Computed values

Formula  Symmetry  System  Theory  Remark  Result  lab value
SnBiSbTe4  R3m  sheet, 1 layer  PET-OMAD-S (machine-learned potential)  doubtful: it includes the strain energy of another functional's geometry  formation energy -0.2 eV per atom  -
AgCa  Cmcm, #63  -  vdW-DF-C09  -  mean density of states in a window of roughly ±0.2 eV centred on EF 0.575 states/eV per atom; ⟨vF⟩ 5.690 10⁵ m/s  -
ReS4Ta  Pm, #6  -  r2SCAN+rVV10  doubtful: it includes the strain energy of another functional's geometry  formation energy -1.1 eV per atom  -
Cu2NiSn(010)  P2_1/m, #11  4.3 Å thick layer  PBEsol  -  computed VBM–CBM gap 0.0 eV  -
ordered Ba0.75Sr0.25Te  Pm-3m, #221  -  PBEsol  -  density ρ 5.161 g/cc; mean distance to the closest neighbouring atom 3.438 Å; unit-cell parameter a 6.875 Å; average distance from Ba to its 6 nearest neighbors 3.438 Å; average distance from Sr to its 6 nearest neighbors 3.438 Å  -
Be3CdS3Se  P3m1, #156  Sb_S (site 1 of 3), sublattice concentration 1/12  PBEsol  -  computed largest gap near EF 0.337 eV; computed HOMO-LUMO gap 0.000 eV  -
LaYO3  Cm  neutral La vacancy, under +4.5% of biaxial strain in the (10-10) plane, 30-atom cell  PBE  -  average outward relaxation of the first-neighbor shell around the defect 0.387 Å; maximum change in position of a host atom 0.696 Å  -
InAlAs2  R3m  under -1.2% of biaxial strain in the (0001) plane ({111} on the underlying cubic axes)  PBE  -  unit-cell parameter a 4.156 Å; lattice parameter c 20.77 Å  -
Si2CGe  Cm  (010) surface, 8.6 Å film  PBE  -  conduction band minimum below the vacuum level 4.8 eV  -
NiTe2  Pa-3, #205  neutral v_Te, 24 atoms per supercell  PBEsol  -  average outward relaxation of the first-neighbor shell around the defect 0.132 Å; maximum change in position of a host atom 0.160 Å  -
B33 HfNi(001)  -  8.0 Å thick layer  PBEsol  -  mean density of states in a window of roughly ±0.2 eV centred on EF 0.831 states/eV per atom  -
SSeSn  Cm, #8  atomically thin sheet, thickness 1 layer  PBE+D3(BJ)  doubtful  conduction-band effective mass 0.35 m0  -
ordered Hf0.5Ti0.5O2(010)  Pc, #7  15.8 Å thick layer  PBEsol  -  z_max − z_min of the slab's atomic positions 14.73 Å  -
AlInNSb  R3m, #160  Se_N, x_Se = 25%  PBE  -  mean density of states in a window of roughly ±0.4 eV centred on EF 0.202 states/eV per atom  -
alpha-B2Mo  -  S_B, sublattice concentration 1/16  WC  -  mean density of states in a window of roughly ±0.4 eV centred on EF 0.301 states/eV per atom  -
wurtzite AlP  -  Sn_Al, sublattice concentration 1/18  PBEsol  -  computed largest gap near EF 1.432 eV; computed HOMO-LUMO gap 0.000 eV  undoped AlP (F-43m): band gap = 2.45 eV (300 K, indirect)
GeNi3PtSi  P3m1, #156  Pd_Pt (10-fold site), x_Pd = 25%  PW91  -  mean density of states in a window of roughly ±0.4 eV centred on EF 0.489 states/eV per atom  -
rock salt SrTe(110)  Fm-3m, #225  7.0 Å thick layer  PBEsol  -  mean distance to the closest neighbouring atom 3.256 Å; z_max − z_min of the slab's atomic positions 4.744 Å; minimum nearest-neighbour distance 3.205 Å  -
BiSbSe3  R3m, #160  atomically thin sheet, 3 monolayers  HSE06  doubtful  valence band maximum below the vacuum level 5.6 eV  -
Ag2AlInCl8  P-1  -  r2SCAN  doubtful: it includes the strain energy of another functional's geometry  formation energy -1.2 eV per atom  -
MoB4  Immm  -  rev-vdW-DF2  -  mean density of states in a window of roughly ±0.2 eV centred on EF 0.084 states/eV per atom  -
BiSbTe3  C2/m, #12  -  PBE+D3(BJ)  -  unit-cell parameter a 7.498 Å; unit cell dimension b 4.326 Å; lattice parameter c 20.21 Å; density ρ 7.285 g/cc; mean distance to the closest neighbouring atom 3.066 Å; average distance from Te to its 3 nearest neighbors 3.090 Å  -
Cd3HgS3Se  P3m1  -  PET-OMat-S+D3(BJ) (machine-learned potential)  -  shear modulus (VRH average) 14.77 GPa; polycrystalline Young's modulus (Hill) 40.67 GPa; single-crystal elastic constant C11 75.26 GPa; single-crystal elastic constant C12 47.53 GPa; single-crystal elastic constant C13 40.64 GPa; single-crystal elastic constant C33 86.95 GPa  -
Na4O5Te  P-1, #2  -  PBE  -  computed VBM–CBM gap 2.0 eV  -
Au2Bi2InSn(11-20)  R3m, #160  9.4 Å thick layer  PBE  -  mean density of states in a window of roughly ±0.2 eV centred on EF 0.501 states/eV per atom  -
HfSeTe  P2/m  -  LDA  doubtful: it includes the strain energy of another functional's geometry  formation energy -1.1 eV per atom  -
HfZrO4  P21/c  -  r2SCAN  doubtful: it includes the strain energy of another functional's geometry  formation energy -3.8 eV per atom  -
ordered Ge0.125Si0.875(010)  Cmm2, #35  4.7 Å thick hydrogen-passivated film  PBEsol  -  valence band maximum below the vacuum level 5.1 eV  -
MnNiSeTe(11-20)  P3m1, #156  7.8 Å thick layer  PBEsol  doubtful  mean density of states in a window of roughly ±0.2 eV centred on EF 0.549 states/eV per atom; spin polarization ratio near the Fermi energy 44.42 %; maximum local spin moment 4.092 μ_B  -
B4MgSc  Pmmm, #47  neutral v_B (site 1 of 2), 24 atoms per supercell  PBE  -  mean density of states in a window of roughly ±0.4 eV centred on EF 0.291 states/eV per atom  -
Ba3H6N2Se12Sr  P-6, #174  P_Se (2-fold site), sublattice concentration 1/12  revPBE+D3(BJ)  -  total spin moment ms of the cell 1 μ_B; maximum local spin moment 0.902 μ_B  -
Al6SiGe  P-6m2  Zn substituting for Ge, 25% Zn  PBE  -  unit-cell parameter a 5.668 Å; lattice parameter c 4.777 Å; mean dopant-site bond length (CN = 12) 2.845 Å; atomic volume change ΔΩ/Ω0 -0.716 %  -